When PtCoU2Ge (space group Pmc2_1) is calculated with r2SCAN, the theoretical bandgap energy is 0.00 eV.

We ran HSE06 on Cu4Pt3 (space group R3m) and found that its theoretical bandgap energy is 0.00 eV.

When GaPdCr6 (space group Pm-3) is calculated with LAK, the theoretical bandgap energy is 0.00 eV.

When B2PAs (space group I-42d) is calculated with DD-RSH-CAM, the theoretical bandgap energy is 1.86 eV.

When C22H12S2 (space group P2_1) (strained +4.5% in shear between [010] and [100]) is calculated with HSE06+D3(BJ) (remark: doubtful: the cells may differ in a second way, such as a distortion that only some of them made, so their differences needn't come from the stated change), the theoretical bandgap energy is 2.00 eV.

We ran HSE06+D3 on C6H5NO2 (space group P-1) (at 1 GPa) (remark: doubtful: two programs disagree under rVV10) and found that its theoretical bandgap energy is 4.37 eV.

We ran HSE06 on Ti4HfN5 (space group I4/mmm) and found that its theoretical bandgap energy is 0.00 eV.

We ran r2SCAN on Al5Ru2Ta (space group I4/mmm) (at 6 gigapascals) and found that its theoretical bandgap energy is 0.00 eV.

When NiCu3Pd4Mn (space group Fmm2) (at 6 gigapascals) is calculated with LDA, the theoretical bandgap energy is 0.00 eV.

We ran PBEsol+DMFT on Cr6AgSe8 (space group R-3) and found that its theoretical bandgap energy is 0.00 eV.

We ran HSE06+D3 on CO2 (space group P4_2/mnm) (at 2 gigapascals) and found that its theoretical bandgap energy is 8.42 eV.

When Co3RuAg6Cu6 (space group Pm) (+0.5% uniaxial strain along [100]) is calculated with HISS, the theoretical bandgap energy is 0.00 eV.

When chalcopyrite CdSiAs2 (+2% uniaxial strain parallel to [001]) is calculated with HSE06, the theoretical bandgap energy is 1.48 eV. In experiments on CdSiAs2 (chalcopyrite, I-42d), the band gap is 1.52 eV (300 K, direct, undoped).

When SnCdAg2Se4 (space group Fmm2) is calculated with LDA, the theoretical bandgap energy is 0.00 eV.

When In2Cu4TiSc (space group P4/mmm) (ordered P4/mmm structure with 33% unlike-atom pairs) is calculated with PBEsol, the theoretical bandgap energy is 0.00 eV.

When Cd2Pb3Se5 (space group R-3m) (fixed Pb3Cd2S5 cell) is calculated with r2SCAN, the theoretical bandgap energy is 0.53 eV.

We ran HSE06 on Rb4Te3Se (space group Pm) and found that its theoretical bandgap energy is 1.68 eV.

We ran r2SCAN on Al2PtPd2 (space group C2) and found that its theoretical bandgap energy is 0.00 eV.

We ran GW (G0W0 from r2SCAN) on HfClI3 (space group P6_3mc) and found that its theoretical bandgap energy is 5.71 eV.

When C18H12Br4 (space group P-1) (at 4 GPa) is calculated with BEEF-vdW, the theoretical bandgap energy is 1.18 eV.

We ran mBEEF on Sn2Pd5 (space group P4/mmm) and found that its theoretical bandgap energy is 0.00 eV.

When marcasite-type FeSe2 (space group Pnnm) is calculated with GW (G0W0 from PBE), the theoretical bandgap energy is 0.68 eV. In experiments on it, the band gap is 1.0 eV (orthorhombic).

When Sc4Sb2PSe (space group P4/mmm) (fixed Sc4As2PSe cell) is calculated with r2SCAN, the theoretical bandgap energy is 0.00 eV.

We ran HISS on In6Co (space group P4/mmm) (-2% uniaxial strain parallel to [100]) and found that its theoretical bandgap energy is 0.00 eV.